Computed values

Al4Se3S (P3m1, #156), Pb_Al defect (site 2 of 4), +3% (0001) epitaxial strain, dopant fraction 1/16 / MACE-MPA-0+D3(BJ) (machine-learned potential) / substitution energy E_sub 1.0 eV
WSTe (P-6m2, #187), Sb_Te defect, substitution level 1/8 / MACE-MPA-0+D3(BJ) (machine-learned potential) / substitution energy E_sub 0.4 eV